According to transition-state theory on ωB97M-V//r²SCAN+rVV10, HfCl4 adsorbed on a full inhibitor layer of benzotriazole (bound by benzotriazole + NH2* → C6H4N3* + NH3; 3.4 per nm²), less one molecule per cell, on NH<sub>2</sub>/NH-terminated amorphous Si<sub>3</sub>N<sub>4</sub> (4.3 NH<sub>2</sub>/nm², 4.3 NH/nm²) (A = 1.16 nm² per cell) (remark: not checked against measurements; one patch of a glass that a learned potential made; the slab has a lower form; with estimated vibrations) has an E<sub>a</sub>(molecular desorption, 250 °C) in the Arrhenius rate law of 1.58 eV, a base-10 logarithm of the rate constant for desorption of the intact molecule in s⁻¹ at 150 °C of 0.0, a base-10 logarithm of the rate constant for desorption of the intact molecule in s⁻¹ at 250 °C of 3.6 and a base-10 logarithm of the rate constant for desorption of the intact molecule in s⁻¹ at 350 °C of 6.0.

At the transition-state theory on r²SCAN+rVV10 level, tetraisopropoxohafnium adsorbed on a full inhibitor layer of aniline (bound by aniline → C6H6N* + ½ H2; 1.9 per nm²) on clean ruthenium (0001) surface (A = 1.57 nm² per cell) (remark: not checked against measurements; with estimated vibrations) shows an E<sub>a</sub>(molecular desorption, 250 °C) in the Arrhenius rate law of 2.23 eV, a log10 of the desorption prefactor of the molecularly adsorbed species in s⁻¹ at 250 °C of 21.6, a base-10 logarithm of the rate constant for desorption of the intact molecule in s⁻¹ at 150 °C of -5.0, a base-10 logarithm of the rate constant for desorption of the intact molecule in s⁻¹ at 250 °C of 0.1 and a base-10 logarithm of the rate constant for desorption of the intact molecule in s⁻¹ at 350 °C of 3.5.

At the transition-state theory on rev-vdW-DF2//r²SCAN+rVV10 level, tricarbonyl(trimethylenemethane)ruthenium adsorbed on a full inhibitor layer of 3-hexyne (bound by hexyne → C6H9* + ½ H2; 3.3 per nm²), less one molecule per cell, on clean molybdenum (110) surface (A = 1.54 nm² per cell) (remark: not checked against measurements; with estimated vibrations) shows an E<sub>a</sub>(molecular desorption, 250 °C) in the Arrhenius rate law of 1.50 eV, a base-10 logarithm of the rate constant for desorption of the intact molecule in s⁻¹ at 150 °C of 2.1, a base-10 logarithm of the rate constant for desorption of the intact molecule in s⁻¹ at 250 °C of 5.6 and a base-10 logarithm of the rate constant for desorption of the intact molecule in s⁻¹ at 350 °C of 7.9.

According to transition-state theory on optB88-vdW//r²SCAN+rVV10, p-toluidine adsorbed on amorphous HfO<sub>2</sub> with 6.7 OH/nm² (A = 1.19 nm² per cell) (remark: not checked against measurements; one patch of a glass that a learned potential made) has an E<sub>a</sub>(molecular desorption, 250 °C) in the Arrhenius rate law of 1.45 eV, a base-10 logarithm of the rate constant for desorption of the intact molecule in s⁻¹ at 150 °C of 1.5, a base-10 logarithm of the rate constant for desorption of the intact molecule in s⁻¹ at 250 °C of 4.8, a base-10 logarithm of the rate constant for desorption of the intact molecule in s⁻¹ at 350 °C of 7.0 and a base-10 logarithm of the rate constant for desorption of the intact molecule in s⁻¹ at 450 °C of 8.6.

At the transition-state theory on HSE06-D3(BJ)//r²SCAN+rVV10 level, tricarbonyl(trimethylenemethane)ruthenium adsorbed on a full inhibitor layer of butanoic acid (bound by nPrCOOH + OH* → C4H7O2* + H2O; 3.4 per nm²) on amorphous SiO2 with 4.1 OH per nm² (1.45 nm² cell) (remark: not checked against measurements; one patch of a glass that a learned potential made; the slab has a lower form; with estimated vibrations) shows an E<sub>a</sub>(molecular desorption, 250 °C) in the Arrhenius rate law of 0.57 eV, a base-10 logarithm of the rate constant for desorption of the intact molecule in s⁻¹ at 150 °C of 10.7, a base-10 logarithm of the rate constant for desorption of the intact molecule in s⁻¹ at 250 °C of 12.0 and a base-10 logarithm of the rate constant for desorption of the intact molecule in s⁻¹ at 350 °C of 12.9.

According to transition-state theory on rev-vdW-DF2//r²SCAN+rVV10, (tert-butyl)phosphine adsorbed on amorphous Al<sub>2</sub>O<sub>3</sub> with 7.2 OH/nm² (A = 1.11 nm² per cell) (remark: not checked against measurements; one patch of a glass that a learned potential made; the slab has a lower form) has an E<sub>a</sub>(molecular desorption, 250 °C) in the Arrhenius rate law of 0.73 eV, a base-10 logarithm of the rate constant for desorption of the intact molecule in s⁻¹ at 150 °C of 8.4, a base-10 logarithm of the rate constant for desorption of the intact molecule in s⁻¹ at 250 °C of 10.1, a base-10 logarithm of the rate constant for desorption of the intact molecule in s⁻¹ at 350 °C of 11.2 and a base-10 logarithm of the rate constant for desorption of the intact molecule in s⁻¹ at 450 °C of 12.0.

At the transition-state theory on optB88-vdW//r²SCAN+rVV10 level, isopropoxodimethylaluminium adsorbed on a full inhibitor layer of aniline (bound by aniline → C6H6N* + ½ H2; 2.0 per nm²), less one molecule per cell, on bare W(110) (1.48 nm² cell) (remark: not checked against measurements; with estimated vibrations) shows an E<sub>a</sub>(molecular desorption, 250 °C) in the Arrhenius rate law of 2.36 eV, a base-10 logarithm of the rate constant for desorption of the intact molecule in s⁻¹ at 150 °C of -8.3, a base-10 logarithm of the rate constant for desorption of the intact molecule in s⁻¹ at 250 °C of -2.9 and a base-10 logarithm of the rate constant for desorption of the intact molecule in s⁻¹ at 350 °C of 0.8.

At the transition-state theory on optB88-vdW//r²SCAN+rVV10 level, MoCl5 adsorbed on a full inhibitor layer of butylphosphonic acid (bound by BuPO3H2 → PC4H10O3* + ½ H2; 5.4 per nm²), less one molecule per cell, on clean copper (111) surface (A = 1.48 nm² per cell) (remark: not checked against measurements; each molecule is taken to wait as the bound ion; the adsorbed precursor is ionized, so this holds only at about one per cell; the reference layer relaxed to a lower form; with estimated vibrations) shows an E<sub>a</sub>(molecular desorption, 400 °C) in the Arrhenius rate law of 1.07 eV, a base-10 logarithm of the rate constant for desorption of the intact molecule in s⁻¹ at 250 °C of 6.5, a base-10 logarithm of the rate constant for desorption of the intact molecule in s⁻¹ at 400 °C of 8.9 and a base-10 logarithm of the rate constant for desorption of the intact molecule in s⁻¹ at 550 °C of 10.3.

According to transition-state theory on rev-vdW-DF2//r²SCAN+rVV10, WF6 adsorbed on a full inhibitor layer of butanethiol (bound by BuSH → C4H9S* + ½ H2; 5.6 per nm²), less one molecule per cell, on pristine TiN(100) (A = 1.78 nm² per cell) (remark: not checked against measurements; it binds more strongly between the inhibitors; the reference layer relaxed to a lower form; with estimated vibrations) has an E<sub>a</sub>(molecular desorption, 400 °C) in the Arrhenius rate law of 0.33 eV, a base-10 logarithm of the rate constant for desorption of the intact molecule in s⁻¹ at 250 °C of 12.3 and a base-10 logarithm of the rate constant for desorption of the intact molecule in s⁻¹ at 400 °C of 13.0.

At the transition-state theory on rev-vdW-DF2//r²SCAN+rVV10 level, (dimethylamino)trimethylsilane adsorbed on amorphous TiO2 with 4.1 OH per nm² (1.46 nm² cell) (remark: not checked against measurements; one patch of a glass that a learned potential made) shows an E<sub>a</sub>(molecular desorption, 250 °C) in the Arrhenius rate law of 0.85 eV, a base-10 logarithm of the rate constant for desorption of the intact molecule in s⁻¹ at 150 °C of 8.9, a base-10 logarithm of the rate constant for desorption of the intact molecule in s⁻¹ at 250 °C of 10.9, a base-10 logarithm of the rate constant for desorption of the intact molecule in s⁻¹ at 350 °C of 12.2 and a base-10 logarithm of the rate constant for desorption of the intact molecule in s⁻¹ at 450 °C of 13.1.